Computed values

According to vdW-DF-cx, Al₃Co (Cmcm) has a density of electronic states g(E) within roughly 0.4 eV on either side of the Fermi level of 0.313 states/eV per atom.

According to r2SCAN+rVV10, Cr incorporated on the Mn sublattice (CrMn) in CoMnO₄ (Imma) (1-in-4 replacement) (remark: doubtful: the average over energy may be far from the value at the Fermi level itself, and can even change the other way) has a density of electronic states g(E) within roughly 0.4 eV on either side of the Fermi level of 0.281 states/eV per atom and a spin polarization near the Fermi level of -32.56 %.

At the DFT-PBEsol level, Al₂Ti₆P (P-62m) shows a density of electronic states g(E) within roughly 0.4 eV on either side of the Fermi level of 0.952 states/eV per atom.

At the HISS level, Pd3PtSi8 (C2/m) (remark: doubtful: the k-mesh, or the interpolation on it, may be too coarse) shows a density of electronic states g(E) within roughly 0.4 eV on either side of the Fermi level of 0.248 states/eV per atom.

According to DFT-PBEsol, Zn incorporated on the Al sublattice (ZnAl) in AlCo₄Mn₃ (I4/mmm) (1-in-4 replacement) has a density of electronic states g(E) within roughly 0.4 eV on either side of the Fermi level of 0.720 states/eV per atom, a spin polarization near the Fermi level of 73.56 %, a total spin magnetic moment of the cell of 47.03 μ_B and a maximum spin magnetic moment on a single atom of 2.816 μ_B.

At the DFT-r2SCAN level, Ta2Ru (Cmcm) shows a density of electronic states g(E) within roughly 0.4 eV on either side of the Fermi level of 0.717 states/eV per atom.

At the DFT-PBEsol level, Nb incorporated on the Ti sublattice (Nb_Ti) in RuVTi (I4mm) (1-in-9 replacement) shows a density of electronic states g(E) within roughly 0.4 eV on either side of the Fermi level of 0.537 states/eV per atom.

At the DFT-HSE06 level, In incorporated on the Nb sublattice (InNb) in anti-NiAs-type NbN (1-in-18 replacement) shows a density of electronic states g(E) within roughly 0.4 eV on either side of the Fermi level of 0.207 states/eV per atom.

According to DFT-PBEsol, CeS₂ (P4/nmm) has a density of electronic states g(E) within roughly 0.4 eV on either side of the Fermi level of 2.786 states/eV per atom.

According to DFT-r2SCAN, Si substituting for Ga in Hf3GaN2 (P63/mmc) (25% Si) has a density of electronic states g(E) within roughly 0.4 eV on either side of the Fermi level of 0.306 states/eV per atom.

At the DFT-HSE06 level, LuLaO2 (R-3m) shows a density of electronic states g(E) within roughly 0.4 eV on either side of the Fermi level of 0.158 states/eV per atom.

According to GAM, AuPd₄W (Pmmm) has a density of electronic states g(E) within roughly 0.4 eV on either side of the Fermi level of 0.589 states/eV per atom.

At the DFT-PBEsol level, Sr incorporated on the Tm sublattice (SrTm) in TmH₃ (P6₃/mmc) (1-in-6 replacement) (remark: doubtful) shows a density of electronic states g(E) within roughly 0.4 eV on either side of the Fermi level of 1.258 states/eV per atom.

At the r2SCAN+SOC level, Ga₂Ru₄Sc₃Hf₃ (I4/mmm) shows a density of electronic states g(E) within roughly 0.4 eV on either side of the Fermi level of 0.279 states/eV per atom and a ΔE_mix vs. P4/mmm Sc₃Ru₂Ga and P4/mmm Hf₃Ru₂Ga of -60.80 meV/atom.

According to HISS, Pb incorporated on the Ta sublattice (PbTa) in Mo₆Ta (R-3) (1-in-5 replacement) has a density of electronic states g(E) within roughly 0.4 eV on either side of the Fermi level of 0.404 states/eV per atom.

At the DFT-HSE06 level, InPd₂Mg (P4/mmm) shows a density of electronic states g(E) within roughly 0.4 eV on either side of the Fermi level of 0.265 states/eV per atom.

According to DFT-HSE06, O incorporated on the N sublattice (ON) (site 6 of 8) in ordered Hf₀.₁₂₅Zr₀.₂₅Ti₀.₆₂₅N (R3m) (4.17% O doping) has a density of electronic states g(E) within roughly 0.4 eV on either side of the Fermi level of 0.306 states/eV per atom.

According to r2SCAN+SOC, Y₈C₂Bi₃Sb (Amm2) has a density of electronic states g(E) within roughly 0.4 eV on either side of the Fermi level of 0.683 states/eV per atom.

At the rMS-RPBEl level, Pd3S4 (Fd-3m) shows a density of electronic states g(E) within roughly 0.4 eV on either side of the Fermi level of 0.407 states/eV per atom.

At the DFT-HSE06 level, Cu₄NiCa (P-6m2) shows a density of electronic states g(E) within roughly 0.4 eV on either side of the Fermi level of 0.276 states/eV per atom, a shear modulus (VRH average) of 43.20 GPa, an isotropic Young's modulus in the Voigt–Reuss–Hill (VRH) scheme of 112.2 GPa, an elastic tensor component C11 of 138.2 GPa, an elastic tensor component C12 of 63.09 GPa and an elastic tensor component C13 of 64.86 GPa.

According to rev-vdW-DF2, Bi incorporated on the Hf sublattice (BiHf) (site 2 of 4) in Ti₃Hf₄C₂N₅ (R3m) (25% Bi doping) has a density of electronic states g(E) within roughly 0.4 eV on either side of the Fermi level of 0.258 states/eV per atom.

According to DFT-PBEsol, Ti4Co3 (P63/m) has a density of electronic states g(E) within roughly 0.4 eV on either side of the Fermi level of 0.696 states/eV per atom.

According to DFT-PBEsol, a neutral Nb vacancy (VNb) (site 2 of 2) in Nb₅ZrN₆ (R32) (simulation box of 48 atoms) has a density of electronic states g(E) within roughly 0.4 eV on either side of the Fermi level of 0.291 states/eV per atom.

According to DFT-HSE06, Hf incorporated on the Ti sublattice (HfTi) in Al₂BiTiO₆ (R3) (1-in-4 replacement) has a density of electronic states g(E) within roughly 0.4 eV on either side of the Fermi level of 0.006 states/eV per atom, a total spin magnetic moment of the cell of 4 μ_B and a maximum spin magnetic moment on a single atom of 0.782 μ_B.

According to DFT-r2SCAN, a neutral Pd vacancy (VPd) in NiPd₂Sc (P4/mmm) (simulation box of 32 atoms) has a density of electronic states g(E) within roughly 0.4 eV on either side of the Fermi level of 0.660 states/eV per atom, a spin polarization near the Fermi level of -41.84 %, a total spin magnetic moment of the cell of 2.614 μ_B and a maximum spin magnetic moment on a single atom of 0.448 μ_B.

At the DFT-r2SCAN level, Mg substituting for Ir (site 1 of 2) in TaIr (Pmma) (1 in 12) shows a density of electronic states g(E) within roughly 0.4 eV on either side of the Fermi level of 0.743 states/eV per atom.

According to DFT (LDA), As substituting for Nb in D022 NbAl3 (I4/mmm) (11.1% As) has a density of electronic states g(E) within roughly 0.4 eV on either side of the Fermi level of 0.224 states/eV per atom.

At the DFT-HSE06 level, Fe incorporated on the Ti sublattice (FeTi) (14-fold site) in Ti₄HfN (P-1) (1-in-24 replacement) shows a density of electronic states g(E) within roughly 0.4 eV on either side of the Fermi level of 0.511 states/eV per atom, a spin polarization near the Fermi level of 2.16 %, a total spin magnetic moment of the cell of 3.413 μ_B and a maximum spin magnetic moment on a single atom of 2.837 μ_B.

According to r2SCAN+SOC, Cd incorporated on the In sublattice (CdIn) (4-fold site) in In₃Zn₄La₂Mg (C222) (1-in-9 replacement) has a density of electronic states g(E) within roughly 0.4 eV on either side of the Fermi level of 0.398 states/eV per atom.

At the AM05 level, CrTi2ZrN4 (P4/mmm) shows a density of electronic states g(E) within roughly 0.4 eV on either side of the Fermi level of 0.446 states/eV per atom, a spin polarization near the Fermi level of 6.05 % and a maximum spin magnetic moment on a single atom of 2.546 μ_B.

According to r2SCAN+SOC, Zr substituting for Ta (next to 3 Mo and 11 Ta) in Ta6Mo (R-3m) (1 in 24) has a density of electronic states g(E) within roughly 0.4 eV on either side of the Fermi level of 1.161 states/eV per atom.

At the r2SCAN+rVV10 level, Al incorporated on the Si sublattice (AlSi) in Co₂MnSi (P4/mmm) (1-in-8 replacement) shows a density of electronic states g(E) within roughly 0.4 eV on either side of the Fermi level of 0.324 states/eV per atom, a spin polarization near the Fermi level of 86.47 %, a total spin magnetic moment of the cell of 39 μ_B and a maximum spin magnetic moment on a single atom of 3.144 μ_B.